According to r2SCAN+rVV10, ThSb3N [P2_1/m, no. 11] has a shear modulus of 31 GPa and a Young's modulus E of 80 GPa.
At the DFT (r2SCAN) level, LaLu3Cr6O24 [P-1, no. 2] shows a shear modulus of 28 GPa and a Young's modulus E of 74 GPa.
According to DFT (r2SCAN), Mn2Co3Si [Cmmm, no. 65] has a bulk modulus K of 210 GPa.
According to r2SCAN+rVV10, Ag3TaTe4 [P-43m, no. 215] has an enthalpy of formation of -0.21 eV atom⁻¹.
According to DFT (r2SCAN), Tm2Fe2Br [P63/mmc] (remark: 4f moments left out; the magnetic order is undecided) has a magnetic moment of 0.00 μ_B/atom.
According to DFT (r2SCAN), Sc5Pd4Pt5ZnSn4 [R3m, no. 160] has an enthalpy of formation of -0.95 eV atom⁻¹.
According to DFT (r2SCAN), the (015) surface of NbReB2 [Amm2] has a surface formation energy of 2.56 J m-2.
At the DFT (r2SCAN) level, BaCu2Te2 [Pnma, no. 62] shows a volume per atom of 25.9 Å³ per atom.
According to the study of doping limits (r2SCAN+rVV10, against HSE06's band edges), Nd2Se2S [Pnma, no. 62] has a p-type Fermi level limit above E_v of 0.11 eV and an n-type doping limit (E_CBM − E_F) of -1.57 eV.
According to hybrid DFT (HSE06), Ca3CdZnAs2S2 [P2/m] has a theoretical direct band gap of 1.72 eV and a theoretical band gap including spin-orbit coupling of 1.59 eV.
According to DFT (r2SCAN), the (1 0 0) face of CuGaAl [F-43m, no. 216] has a surface formation energy of 1.50 J m-2.
At the hybrid DFT (HSE06) level, Hg3W4S8 [R3m] shows a theoretical energy band gap of 1.57 eV.
According to hybrid DFT (HSE06), Y3CuSiSe7 [P63] has a theoretical direct band gap of 2.67 eV.
According to hybrid DFT (HSE06), Ca4Bi2O [I4/mmm, no. 139] has a theoretical energy band gap of 1.45 eV.
According to DFT (r2SCAN), the (0001) face of Li7NbO6 [R3, no. 146] has a surface formation energy of 0.63 J m-2.
According to DFT (r2SCAN), the point defect H_i in hafnium diarsenide [P4/nmm, no. 129] has a change in total magnetization of the cell upon insertion of one H atom of 0.00 μB.